ScZnSi [P63/mmc] by DFT-r2SCAN → per-atom electron population of the occupied Sc(3d) states 2.2, DOS-weighted average of E − E<sub>F</sub> over occupied Sc 3d states -2.18 eV, per-atom electron population of the occupied Zn(3d) states 9.9, DOS-weighted average of E − E<sub>F</sub> over occupied Zn 3d states -8.17 eV, per-atom electron population of the occupied Si(3p) states 3.7, DOS-weighted average of E − E<sub>F</sub> over occupied Si 3p states -3.43 eV
AuPtRhY [Pmmm, no. 47] by DFT-r2SCAN → abs. cross section per particle volume (small sphere in water, 400–700 nm) 10 μm²/μm³, abs. cross section per particle volume (small sphere in water, 700–1350 nm) 5.3 μm²/μm³
Re<sub>2</sub>C [P6<sub>3</sub>/mmc, no. 194] by DFT-r2SCAN → computed energy band gap 0.00 eV
C13H16FNO [P21] by DFT-HSE06 → computed smallest direct gap 4.78 eV, computed band gap with SOC 4.78 eV
C<sub>10</sub>H<sub>16</sub>N<sub>2</sub>O<sub>7</sub> [P1, no. 1] by r²SCAN+rVV10 shifted to the HSE06 gap → direct-transition absorption onset at α = 1 × 10⁴ cm⁻¹ 4.14 eV, computed absorption onset relative to the band gap 0.00 eV, direct-transition absorption onset at α = 10 × 10⁴ cm⁻¹ 4.52 eV, α<sub>dir</sub>(589 nm) 0.00 per μm, η<sub>max</sub> of an ideal 0.5 μm thick solar cell (direct transitions only) 0.0 %
Y<sub>4</sub>NS<sub>3</sub> [Cmmm, no. 65] by DFT-r2SCAN → cell volume per atom 19.6 A^3/atom
AuAgPd<sub>6</sub> [P4/mmm, no. 123] by DFT-r2SCAN → stiffness coefficient c<sub>11</sub> 203 GPa, stiffness coefficient c<sub>12</sub> 150 GPa, stiffness coefficient c<sub>13</sub> 147 GPa, stiffness coefficient c<sub>33</sub> 203 GPa, stiffness coefficient c<sub>44</sub> 73.0 GPa, stiffness coefficient c<sub>66</sub> 77.5 GPa
V<sub>2</sub>Co<sub>2</sub>PbO<sub>8</sub> [I4<sub>1</sub>cd, no. 110] by r²SCAN+U → cell volume per atom 12.5 A^3/atom
In<sub>6</sub>PdRh<sub>5</sub> [Cmmm, no. 65] by DFT-r2SCAN (remark: elastically unstable) → D<sub>calc</sub> 10.9 g/cm3
In(IO3)3 [P63] by DFT-r2SCAN → r2SCAN gap without SOC 4.07 eV
alpha-MnF<sub>4</sub> by r²SCAN+U → m<sub>e</sub>* in the ab plane 9.0 m_0, electron effective mass along c 26 m_0
Na2Mn(AsO4)(CO3) [P21/m] by r²SCAN+U → b-axis electron effective mass 0.65 m_0, electron effective mass along c 8.0 m_0, conduction-band effective mass along a 40 m_0
In<sub>6</sub>La<sub>5</sub>Ba [P2/m, no. 10] by DFT-r2SCAN → per-atom electron population of the occupied In(5s) states 1.3, DOS-weighted average of E − E<sub>F</sub> over occupied In 5s states -5.28 eV, per-atom electron population of the occupied In(5p) states 2.1, DOS-weighted average of E − E<sub>F</sub> over occupied In 5p states -1.44 eV
Sn<sub>4</sub>Pt<sub>3</sub>Ir [P2/m, no. 10], Mössbauer hyperfine parameters of 119Sn by DFT-r2SCAN → ⟨δ⟩ relative to CaSnO<sub>3</sub> or SnO<sub>2</sub> 1.70 mm/s
AlAg<sub>15</sub>Mg<sub>4</sub> [P4/mmm, no. 123] by DFT-r2SCAN → absorptive part of the interband relative permittivity at 3 eV 6.2, absorptive part of the interband relative permittivity at 5 eV 3.4
HfNaKS<sub>3</sub> [C2/m, no. 12] by DFT-r2SCAN → r2SCAN gap without SOC 2.60 eV